Within r2SCAN meta-GGA, an H atom (neighbours Ga at 1.62 Å (which has 3 O), Zn at 1.90 Å (3 O); nearest O at 2.78 and 2.78 Å) at an O vacancy holding one H (charge -1; as H on metal; the missing O was bonded to 2 Ga and 1 Zn; nearest metals Ga at 1.6 Å, Zn at 2.0 Å, Ga at 2.9 Å, Zn at 3.0 Å and Zn at 3.3 Å) in amorphous Ga-Zn oxide (Ga:Zn = 1:5) (remark: such values missed their lab check, which had only other elements; a learned potential made the glass; metals trap two of the electrons, and in HSE06 such forms are almost never as stable as charge +1) is found to have a quadrupole coupling C_Q of ²H of 0.063 MHz and a field-gradient asymmetry η of 0.29. An H atom (neighbours In at 1.80 Å (which has 5 O), In at 2.36 Å (5 O); nearest O at 2.77 and 2.83 Å) at an O vacancy holding one H (charge +1; as H on metal; the missing O was bonded to 3 In; nearest metals In at 2.0 Å, In at 2.5 Å, In at 3.2 Å, In at 3.3 Å and Ga at 3.5 Å) in amorphous In-Ga-Zn-O (In:Ga:Zn = 3:2:1) was studied in r2SCAN meta-GGA (remark: such values missed their lab check, which had only other elements; a learned potential made the glass), where its quadrupole coupling C_Q of ²H equals 0.043 MHz and its field-gradient asymmetry η equals 0.25. An H atom (neighbours Zn at 1.57 Å (which has 3 O), Ga at 1.84 Å (4 O); nearest O at 2.32 and 2.50 Å) at an O vacancy holding one H (charge -1; as H on metal; the missing O was bonded to 1 Ga and 3 Zn; nearest metals Zn at 1.7 Å, Ga at 1.7 Å, Zn at 1.8 Å, Zn at 2.1 Å and Zn at 3.7 Å) in amorphous Ga-Zn oxide (Ga:Zn = 1:1) was studied in HSE06 on r2SCAN geometries (remark: such values missed their lab check, which had only other elements; a learned potential made the glass; it may ionize in a larger cell; metals trap two of the electrons), where its quadrupole coupling C_Q of ²H equals 0.068 MHz and its field-gradient asymmetry η equals 0.33. Within r2SCAN meta-GGA, an H atom (of a hydroxyl; nearest O at 0.979 and 1.96 Å; its O has Zn at 2.06 Å (which has 4 O), Zn at 2.07 Å (4 O), In at 2.18 Å (6 O)) at interstitial H (charge +1; as a hydroxyl; nearest metals Zn at 2.3 Å, Zn at 2.5 Å, Zn at 2.5 Å, Zn at 2.5 Å and In at 2.6 Å) in a-InZnO (In:Zn = 1:3) (remark: such values missed their lab check, which had only other elements; a learned potential made the glass) is found to have a quadrupole coupling C_Q of ²H of 0.252 MHz and a field-gradient asymmetry η of 0.05. Within LAK on r2SCAN geometries, an H atom (neighbours Ga at 1.65 Å (which has 3 O), Ga at 1.69 Å (3 O); nearest O at 2.50 and 2.61 Å) at an O vacancy holding two H (charge +2; as one H on metal and a hydroxyl; the missing O was bonded to 2 Ga; nearest metals Ga at 1.8 Å, Ga at 2.0 Å, Ga at 2.7 Å, In at 3.3 Å and In at 3.5 Å) in a-InGaO (In:Ga = 1:2) (remark: such values missed their lab check, which had only other elements; a learned potential made the glass) is found to have a quadrupole coupling C_Q of ²H of 0.095 MHz and a field-gradient asymmetry η of 0.23. Within r2SCAN meta-GGA, an H atom (neighbours In at 1.76 Å (which has 5 O), Zn at 2.22 Å (5 O); nearest O at 2.57 and 2.79 Å) at an O vacancy holding two H (charge 0; as two H on metals; the missing O was bonded to 2 In and 2 Zn; nearest metals In at 2.0 Å, Zn at 2.0 Å, Zn at 2.2 Å, In at 2.7 Å and Ga at 3.3 Å) in InGaZnO4 (amorphous, quench rate = 3 K/ps) (remark: such values missed their lab check, which had only other elements; a learned potential made the glass) is found to have a quadrupole coupling C_Q of ²H of 0.058 MHz and a field-gradient asymmetry η of 0.15. An H atom (neighbours Ga at 1.65 Å (which has 3 O), Zn at 1.84 Å (3 O); nearest O at 2.59 and 2.71 Å) at an O vacancy holding one H (charge +1; as H on metal; the missing O was bonded to 2 Ga and 1 Zn; nearest metals Zn at 1.9 Å, Ga at 2.0 Å, Ga at 2.5 Å, Ga at 3.1 Å and Ga at 3.2 Å) in amorphous Ga-Zn oxide (Ga:Zn = 2:1) was studied in LAK on r2SCAN geometries (remark: such values missed their lab check, which had only other elements; a learned potential made the glass), where its quadrupole coupling C_Q of ²H equals 0.064 MHz and its field-gradient asymmetry η equals 0.30. Within HSE06 on r2SCAN geometries, an H atom (of a hydroxyl; nearest O at 0.970 and 2.37 Å; its O has Ga at 1.91 Å (which has 4 O), Ga at 1.94 Å (5 O)) at interstitial H (charge +1; as a hydroxyl; nearest metals Ga at 2.4 Å, Ga at 2.5 Å, Ga at 2.9 Å, Ga at 3.0 Å and Ga at 3.0 Å) in a-GaZnO (Ga:Zn = 5:1) (remark: such values missed their lab check, which had only other elements; a learned potential made the glass) is found to have a quadrupole coupling C_Q of ²H of 0.282 MHz and a field-gradient asymmetry η of 0.09. Within LAK on r2SCAN geometries, an H atom (neighbours In at 1.75 Å (which has 5 O), Ga at 1.81 Å (4 O); nearest O at 2.19 and 2.49 Å) at interstitial H (charge -1; as H on metal; nearest metals In at 1.7 Å, Ga at 1.8 Å, Ga at 2.5 Å, Zn at 3.1 Å and Ga at 3.4 Å) in amorphous In-Ga-Zn-O (In:Ga:Zn = 1:2:1) (remark: such values missed their lab check, which had only other elements; a learned potential made the glass; usually not the lowest form at this charge; includes a lasting rearrangement of the glass) is found to have a quadrupole coupling C_Q of ²H of 0.066 MHz and a field-gradient asymmetry η of 0.47. An H atom (neighbours Ga at 1.54 Å (which has 3 O); nearest O at 2.31 and 2.63 Å) at an O vacancy with one H 2.0 Å away (charge -1; as H on metal; the missing O was bonded to 1 In and 2 Ga; the metals nearest to the vacant site are Ga at 1.5 Å, In at 1.6 Å, Ga at 2.3 Å, Ga at 3.3 Å and Zn at 3.6 Å) in amorphous In-Ga-Zn-O (In:Ga:Zn = 1:4:1) was studied in HSE06 on r2SCAN geometries (remark: such values missed their lab check, which had only other elements; a learned potential made the glass; metals trap two of the electrons, and in HSE06 such forms are almost never as stable as charge +1), where its quadrupole coupling C_Q of ²H equals 0.079 MHz and its field-gradient asymmetry η equals 0.09. An H atom (neighbours Zn at 1.69 Å (which has 2 O), Zn at 1.79 Å (3 O); nearest O at 2.52 and 2.61 Å) at an O vacancy with one H 2.9 Å away (charge -1; as H on metal; the missing O was bonded to 1 Ga and 3 Zn; the metals nearest to the vacant site are Zn at 1.7 Å, Ga at 1.7 Å, Zn at 1.7 Å, Zn at 2.6 Å and Zn at 2.9 Å) in amorphous In-Ga-Zn-O (In:Ga:Zn = 1:3:6) was studied in HSE06 on r2SCAN geometries (remark: such values missed their lab check, which had only other elements; a learned potential made the glass; metals trap two of the electrons, and in HSE06 such forms are almost never as stable as charge +1), where its quadrupole coupling C_Q of ²H equals -0.038 MHz and its field-gradient asymmetry η equals 0.80. Within r2SCAN meta-GGA, an H atom (of a hydroxyl; nearest O at 0.998 and 1.68 Å; its O has In at 2.18 Å (which has 5 O), In at 2.20 Å (6 O), Zn at 2.38 Å (5 O)) at interstitial H (charge +1; as a hydroxyl; nearest metals Zn at 2.4 Å, Ga at 2.4 Å, In at 2.4 Å, In at 2.5 Å and Zn at 2.6 Å) in amorphous In-Ga-Zn-O (In:Ga:Zn = 5:1:3) (remark: such values missed their lab check, which had only other elements; a learned potential made the glass) is found to have a quadrupole coupling C_Q of ²H of 0.192 MHz and a field-gradient asymmetry η of 0.07. An H atom (neighbours Zn at 1.60 Å (which has 3 O), In at 2.19 Å (6 O); nearest O at 2.52 and 2.61 Å) at interstitial H (charge -1; as H on metal; nearest metals Zn at 1.6 Å, In at 2.2 Å, Zn at 2.4 Å, In at 3.1 Å and Zn at 3.1 Å) in a-InZnO (In:Zn = 1:2) was studied in HSE06 on r2SCAN geometries (remark: such values missed their lab check, which had only other elements; a learned potential made the glass; usually not the lowest form at this charge), where its quadrupole coupling C_Q of ²H equals 0.070 MHz and its field-gradient asymmetry η equals 0.02. An H atom (of a hydroxyl; nearest O at 0.965 and 2.26 Å; its O has Ga at 1.95 Å (which has 5 O), Ga at 2.18 Å (5 O)) at interstitial H (charge -1; as a hydroxyl; nearest metals Ga at 2.6 Å, Ga at 2.7 Å, Ga at 2.8 Å, Ga at 2.9 Å and Ga at 3.0 Å) in a-InGaO (In:Ga = 1:5) was studied in LAK on r2SCAN geometries (remark: such values missed their lab check, which had only other elements; a learned potential made the glass; metals trap two of the electrons, and in HSE06 such forms are almost never as stable as charge +1; includes a lasting rearrangement of the glass), where its quadrupole coupling C_Q of ²H equals 0.296 MHz and its field-gradient asymmetry η equals 0.04. Within HSE06 on r2SCAN geometries, an H atom (of a hydroxyl; nearest O at 0.979 and 1.85 Å; its O has Ga at 1.90 Å (which has 4 O), Ga at 2.24 Å (5 O), Zn at 2.28 Å (4 O)) at interstitial H (charge +1; as a hydroxyl; nearest metals Ga at 2.4 Å, Zn at 2.5 Å, Zn at 2.5 Å, Zn at 2.7 Å and Zn at 2.7 Å) in a-GaZnO (Ga:Zn = 1:2) (remark: such values missed their lab check, which had only other elements; a learned potential made the glass; includes a lasting rearrangement of the glass) is found to have a quadrupole coupling C_Q of ²H of 0.248 MHz and a field-gradient asymmetry η of 0.06. An H atom (of a hydroxyl; nearest O at 1.003 and 1.59 Å; its O has In at 2.14 Å (which has 5 O), In at 2.18 Å (6 O), In at 2.59 Å (6 O)) at interstitial H (charge -1; as a hydroxyl; nearest metals In at 2.6 Å, In at 2.6 Å, In at 2.6 Å, Ga at 2.7 Å and Zn at 2.9 Å) in amorphous In-Ga-Zn-O (In:Ga:Zn = 5:1:6) was studied in HSE06 on r2SCAN geometries (remark: such values missed their lab check, which had only other elements; a learned potential made the glass; it may ionize in a larger cell; metals trap two of the electrons, and in HSE06 such forms are almost never as stable as charge +1; includes a lasting rearrangement of the glass), where its quadrupole coupling C_Q of ²H equals 0.183 MHz and its field-gradient asymmetry η equals 0.06. An H atom (of a hydroxyl; nearest O at 0.968 and 2.11 Å; its O has In at 2.13 Å (which has 6 O), In at 2.29 Å (5 O), In at 2.36 Å (6 O)) at interstitial H (charge +1; as a hydroxyl; nearest metals In at 2.5 Å, In at 2.6 Å, In at 2.7 Å, In at 2.8 Å and In at 3.2 Å) in a-InZnO (In:Zn = 5:1) was studied in LAK on r2SCAN geometries (remark: such values missed their lab check, which had only other elements; a learned potential made the glass), where its quadrupole coupling C_Q of ²H equals 0.292 MHz and its field-gradient asymmetry η equals 0.04. An H atom (neighbours Ga at 1.64 Å (which has 4 O), In at 2.26 Å (5 O); nearest O at 2.53 and 2.75 Å) at an O vacancy holding one H (charge +1; as H on metal; the missing O was bonded to 2 In and 2 Ga; nearest metals Ga at 1.8 Å, In at 2.2 Å, Ga at 2.3 Å, In at 2.4 Å and Ga at 3.4 Å) in amorphous In-Ga oxide (In:Ga = 2:1) was studied in LAK on r2SCAN geometries (remark: such values missed their lab check, which had only other elements; a learned potential made the glass; the structure isn't a minimum in HSE06), where its quadrupole coupling C_Q of ²H equals 0.067 MHz and its field-gradient asymmetry η equals 0.10. Within LAK on r2SCAN geometries, an H atom (neighbours Ga at 1.56 Å (which has 3 O); nearest O at 2.77 and 2.84 Å) at an O vacancy holding one H (charge -1; as H on metal; the missing O was bonded to 1 In and 2 Ga; nearest metals Ga at 2.0 Å, Ga at 2.2 Å, In at 2.3 Å, In at 2.8 Å and In at 3.5 Å) in a-InGaO (In:Ga = 1:1) (remark: such values missed their lab check, which had only other elements; a learned potential made the glass; metals trap two of the electrons, and in HSE06 such forms are almost never as stable as charge +1; includes a lasting rearrangement of the glass) is found to have a quadrupole coupling C_Q of ²H of 0.078 MHz and a field-gradient asymmetry η of 0.09. An H atom (of a hydroxyl; nearest O at 0.971 and 2.06 Å; its O has Ga at 1.88 Å (which has 5 O), Zn at 2.10 Å (5 O)) at an O vacancy holding two H (charge +2; as one H on metal and a hydroxyl; the missing O was bonded to 1 Ga and 3 Zn; nearest metals Zn at 1.8 Å, Zn at 1.9 Å, Ga at 2.2 Å, Zn at 2.9 Å and Ga at 3.3 Å) in amorphous In-Ga-Zn oxide (In:Ga:Zn = 1:3:2) was studied in LAK on r2SCAN geometries (remark: such values missed their lab check, which had only other elements; a learned potential made the glass), where its quadrupole coupling C_Q of ²H equals 0.277 MHz and its field-gradient asymmetry η equals 0.08. Within HSE06 on r2SCAN geometries, an H atom (of a hydroxyl; nearest O at 0.974 and 2.19 Å; its O has Zn at 2.01 Å (which has 4 O), Zn at 2.10 Å (5 O), Zn at 2.11 Å (4 O)) at interstitial H (charge -1; as a hydroxyl; nearest metals Zn at 2.4 Å, Zn at 2.4 Å, Zn at 2.6 Å, Zn at 2.8 Å and In at 2.9 Å) in amorphous In-Zn oxide (In:Zn = 1:5) (remark: such values missed their lab check, which had only other elements; a learned potential made the glass; it may ionize in a larger cell; metals trap two of the electrons, and in HSE06 such forms are almost never as stable as charge +1) is found to have a quadrupole coupling C_Q of ²H of 0.276 MHz and a field-gradient asymmetry η of 0.02. Within HSE06 on r2SCAN geometries, an H atom (of a hydroxyl; nearest O at 0.980 and 2.15 Å; its O has Zn at 2.11 Å (which has 4 O), In at 2.17 Å (5 O), In at 2.34 Å (6 O)) at interstitial H (charge +1; as a hydroxyl; nearest metals Zn at 2.4 Å, In at 2.5 Å, Zn at 2.7 Å, In at 2.8 Å and Ga at 2.8 Å) in amorphous In-Ga-Zn-O (In:Ga:Zn = 3:1:2) (remark: such values missed their lab check, which had only other elements; a learned potential made the glass) is found to have a quadrupole coupling C_Q of ²H of 0.255 MHz and a field-gradient asymmetry η of 0.05. Within HSE06 on r2SCAN geometries, an H atom (of a hydroxyl; nearest O at 0.981 and 1.97 Å; its O has Zn at 1.96 Å (which has 4 O), Zn at 2.01 Å (4 O), In at 2.28 Å (6 O)) at interstitial H (charge +1; as a hydroxyl; nearest metals Zn at 2.5 Å, Zn at 2.5 Å, Ga at 2.5 Å, In at 2.7 Å and In at 3.2 Å) in amorphous In-Ga-Zn oxide (In:Ga:Zn = 2:1:2) (remark: such values missed their lab check, which had only other elements; a learned potential made the glass) is found to have a quadrupole coupling C_Q of ²H of 0.246 MHz and a field-gradient asymmetry η of 0.02. An H atom (neighbours Zn at 1.64 Å (which has 4 O), In at 1.86 Å (4 O); nearest O at 2.44 and 2.53 Å) at interstitial H (charge -1; as H on metal; nearest metals Zn at 1.6 Å, In at 1.9 Å, Ga at 2.8 Å, In at 2.9 Å and Ga at 3.0 Å) in amorphous In-Ga-Zn-O (In:Ga:Zn = 4:1:1) was studied in r2SCAN meta-GGA (remark: such values missed their lab check, which had only other elements; a learned potential made the glass; usually not the lowest form at this charge; includes a lasting rearrangement of the glass), where its quadrupole coupling C_Q of ²H equals 0.051 MHz and its field-gradient asymmetry η equals 0.77.